Computed values

compound & theory & remark & reaction free energy at 298 K and 1 bar [kJ/mol] \\
\hline
gas-phase reaction [Zn(CF3)2]2 → 2 Zn(CF3)2 & ωB97M-V//PBE0-D3(BJ) & not checked against measurements; the dimer is a loose pair & 1 \\